NiRh4Zn2Ge (P4/mmm)
functional: DFT-r2SCAN
3d-projected local density of states at the Fermi level per eV per nickel atom: 0.67
4d-projected local density of states at the Fermi level per eV per rhodium atom: 0.30
3d-projected local density of states at the Fermi level per eV per zinc atom: 0.009
4s-projected local density of states at the Fermi level per eV per germanium atom: 0.026
4p-projected local density of states at the Fermi level per eV per germanium atom: 0.095

V5Ru6As (Immm)
functional: DFT-r2SCAN
3d-projected local density of states at the Fermi level per eV per vanadium atom: 0.90
4d-projected local density of states at the Fermi level per eV per ruthenium atom: 0.43
4s-projected local density of states at the Fermi level per eV per arsenic atom: 0.056
4p-projected local density of states at the Fermi level per eV per arsenic atom: 0.052

BaPd2Ge3 (Cmcm)
functional: DFT-r2SCAN
5d-projected local density of states at the Fermi level per eV per barium atom: 0.48
4d-projected local density of states at the Fermi level per eV per palladium atom: 0.35
4s-projected local density of states at the Fermi level per eV per germanium atom: 0.064
4p-projected local density of states at the Fermi level per eV per germanium atom: 0.56

MgHfPt2 (P4/mmm)
functional: DFT-r2SCAN
5d-projected local density of states at the Fermi level per eV per hafnium atom: 0.62
5d-projected local density of states at the Fermi level per eV per platinum atom: 0.26

ZrNbIr6 (P4/mmm)
functional: DFT-r2SCAN
4d-projected local density of states at the Fermi level per eV per zirconium atom: 0.15
4d-projected local density of states at the Fermi level per eV per niobium atom: 0.22
5d-projected local density of states at the Fermi level per eV per iridium atom: 0.45

HfZn3 (Cmcm)
functional: DFT-r2SCAN
5d-projected local density of states at the Fermi level per eV per hafnium atom: 0.85
3d-projected local density of states at the Fermi level per eV per zinc atom: 0.012

Dy3Ni6Si2 (Im-3m)
functional: DFT-r2SCAN
5d-projected local density of states at the Fermi level per eV per dysprosium atom: 0.18
3d-projected local density of states at the Fermi level per eV per nickel atom: 0.26
3p-projected local density of states at the Fermi level per eV per silicon atom: 0.25

TiVS3 (P21/m)
functional: DFT-r2SCAN
3d-projected local density of states at the Fermi level per eV per titanium atom: 0.82
3d-projected local density of states at the Fermi level per eV per vanadium atom: 0.23
3p-projected local density of states at the Fermi level per eV per sulfur atom: 0.049

NiPdGa (Cm)
functional: DFT-r2SCAN
3d-projected local density of states at the Fermi level per eV per nickel atom: 0.63
4d-projected local density of states at the Fermi level per eV per palladium atom: 0.16
4s-projected local density of states at the Fermi level per eV per gallium atom: 0.042
4p-projected local density of states at the Fermi level per eV per gallium atom: 0.22

Sc6Pb5 (Ibam)
functional: DFT-r2SCAN
3d-projected local density of states at the Fermi level per eV per scandium atom: 0.81
6s-projected local density of states at the Fermi level per eV per lead atom: 0.014
6p-projected local density of states at the Fermi level per eV per lead atom: 0.32

Mg2ZrCu9 (R-3m)
functional: DFT-r2SCAN
4d-projected local density of states at the Fermi level per eV per zirconium atom: 1.89
3d-projected local density of states at the Fermi level per eV per copper atom: 0.14

V2Mo (I4/mmm)
functional: DFT-r2SCAN
3d-projected local density of states at the Fermi level per eV per vanadium atom: 1.20
4d-projected local density of states at the Fermi level per eV per molybdenum atom: 0.74